Cr8Ru in No. 139 by LAK => electronic density of states near the Fermi level (within about 0.4 eV) 0.803 states/eV per atom
ordered Hf0.5Zr0.5TiAs in No. 63 by DFT-r2SCAN => electronic density of states near the Fermi level (within about 0.4 eV) 0.535 states/eV per atom, isotropic shear modulus μ (Hill approximation) 77.19 GPa, VRH-averaged elastic modulus E 197.3 GPa, Poisson's ratio ν_H in the Hill approximation 0.278, longitudinal sound velocity v_l (polycrystalline) 5.545 km/s, shear sound speed (polycrystalline) 3.075 km/s
Ta4AuSiC2 in No. 187 by HISS => electronic density of states near the Fermi level (within about 0.4 eV) 0.303 states/eV per atom
Pd2AuIn in No. 123, Ni_Au defect, 1 in 8 by DFT-PBEsol => electronic density of states near the Fermi level (within about 0.4 eV) 0.366 states/eV per atom
Fe5Sn3 in No. 65 by DFT-PBEsol => electronic density of states near the Fermi level (within about 0.4 eV) 1.055 states/eV per atom, degree of spin polarisation around E_F -45.79 %, largest atomic spin magnetic moment 2.651 Bohr magnetons [observed: Fe5Sn3 (B8_2, P63/mmc): ordered moment 2.1 μB (for Fe, 77 K)]
Ta2V3Ni in No. 166, Ta_V (q = 0) defect, 24-atom cell by HISS => electronic density of states near the Fermi level (within about 0.4 eV) 0.741 states/eV per atom
Pt4Ag5 in No. 139, Pt_Ag (q = 0) defect (next to 6 Ag and 6 Pt), 27-atom cell by r2SCAN+SOC => electronic density of states near the Fermi level (within about 0.4 eV) 0.664 states/eV per atom
ScZrN in No. 156, O_N defect, 1 in 9 by r2SCAN+D3(BJ)-ATM => electronic density of states near the Fermi level (within about 0.4 eV) 0.706 states/eV per atom
PtNi5Sn2 in No. 139, In_Sn defect, 1 in 8 by DFT-r2SCAN => electronic density of states near the Fermi level (within about 0.4 eV) 0.766 states/eV per atom
mitrofanovite Pt3Te4, Rh_Pt defect (next to 3 Pt and 3 Te), 8.33% Rh by vdW-DF3-opt2 => electronic density of states near the Fermi level (within about 0.4 eV) 0.369 states/eV per atom
LaPd6Si4 in No. 187, Sn_Si defect (9-fold site), 1 in 12 by DFT-PBEsol => electronic density of states near the Fermi level (within about 0.4 eV) 0.446 states/eV per atom
MnFe3Ni3 in No. 160 by r2SCAN+rVV10 => electronic density of states near the Fermi level (within about 0.4 eV) 0.871 states/eV per atom, degree of spin polarisation around E_F -62.07 %, largest atomic spin magnetic moment 3.361 Bohr magnetons